{"formula": "Li₂ZnSi₃(112̄0)", "sg": "P3m1, #156", "case": "6.1 Å thick", "xc": "MACE-MPA-0 (machine-learned potential)", "surface formation energy [J/m2]": 0.68}
{"formula": "orthorhombic CsPbBr₃(010)", "case": "6.8 Å thick", "xc": "PBE+D3", "theoretical smallest valence-to-conduction band gap at the same k-point [eV]": 3.480}
{"formula": "WTiO₄(100)", "sg": "I4̄m2, #119", "case": "3.9 Å thick", "xc": "DFT (r2SCAN)", "remark": "doubtful: it includes the strain energy of another functional's geometry", "surface formation energy [J/m2]": 0.91}
{"formula": "Cd2V2O7", "sg": "C2/m", "case": "F substituting for O (site 1 of 3), 1 in 21", "xc": "LDA+U", "total spin moment m_s of the cell [Bohr magnetons]": 1, "largest local magnetic moment (spin contribution) [Bohr magnetons]": 0.537}
{"formula": "ZrTiSi₂(100)", "sg": "Pmn2₁, #31", "case": "7.4 Å thick", "xc": "DFT-PBEsol", "surface formation energy [J/m2]": 2.09}
{"formula": "ZrTiO₄(001)", "sg": "P2₁, #4", "case": "15.2 Å thick", "xc": "DFT-PBEsol", "electron affinity (EA) [eV]": 1.65}
{"formula": "LaI", "sg": "P63/mmc", "xc": "DFT-PBEsol", "electronic DOS in a window of about ±0.2 eV centered on the Fermi energy [states/eV per atom]": 0.548, "mean Fermi speed [10⁵ m/s]": 3.715}
{"formula": "Pb₄SnSe₅(100)", "sg": "I4/mmm, #139", "case": "4.3 Å thick", "xc": "DFT-PBE", "remark": "doubtful: it includes the strain energy of another functional's geometry", "surface formation energy [J/m2]": 0.23}
{"formula": "BiPd", "sg": "P63/mmc", "case": "(11-20) surface, 8.6 Å film", "xc": "DFT-PBE", "mean NN distance [Å]": 2.792, "extent of the slab's atomic coordinates along the surface normal [Å]": 6.486, "minimum distance between any two atoms [Å]": 2.765}
{"formula": "β-Sn₃N₄(0001)", "sg": "P6₃/m, #176", "case": "5.2 Å thick", "xc": "DFT-PBE", "workfunction [eV]": 5.51}
{"formula": "In₄AlAs₅", "sg": "Cm, #8", "case": "neutral point defect Vac(As) (site 1 of 5), 30 atoms/cell", "xc": "DFT-PBE", "average outward displacement of the defect's nearest neighbors [Å]": -0.316, "max. displacement of host atoms [Å]": 0.446}
{"formula": "corundum V2O3", "sg": "R-3c", "case": "(0001) surface, 4.7 Å film", "xc": "DFT-PBEsol", "electronic DOS in a window of about ±0.2 eV centered on the Fermi energy [states/eV per atom]": 0.733, "spin polarization near the Fermi level [%]": 63.04}
{"formula": "HfO2", "sg": "P42/nmc", "case": "(100) surface, 5.4 Å film", "xc": "DFT-PBE", "IP [eV]": 4.81}
{"formula": "Ti₈Al₂C₃N₃", "sg": "P3m1, #156", "xc": "DFT-PBE", "cell parameter a [Å]": 3.040, "cell parameter along the c axis [Å]": 23.49, "ρ_calc [g cm⁻³]": 4.549, "mean NN distance [Å]": 2.199, "average distance from Al to its 12 nearest neighbors [Å]": 2.953}
{"formula": "CdZnTe₂", "sg": "R3m, #160", "case": "neutral point defect Cd(Te) (next to 1 Cd and 3 Zn), vs. pure elements, 28 atoms/cell", "xc": "PET-OMat-S (machine-learned potential)", "E_f [eV]": 2.86}
{"formula": "NaBiH₆", "sg": "R3̄, #148", "case": "point defect Sn(Bi), site fraction 1/4", "xc": "PET-MAD-S 1.6 (machine-learned potential)", "remark": "doubtful: it relaxed to a cell whose proportions differ from the given one's by over 8%", "ΔE_sub [eV]": -1.20}